First-principles data

| Formula | Space group | System | Theory | Calculated band gap [eV] | lab value |
|---|---|---|---|---|---|
| 6R-tantalum diselenide | - | (0001) plane strained biaxially by +0.5% | HSE06+D3(BJ) | 0.00 | unstrained TaSe2 (phase not stated): band gap = 0 eV (a metal, no gap) |
| HgB2C8N8 | P-3m1 | at a pressure of 1.5 GPa | HSE06+D3 | 6.31 | - |
| Sc5Co4In | P4/mmm | - | PBEsol | 0.00 | - |
| BaFe2Ga5 | Immm | - | HSE06 | 0.00 | - |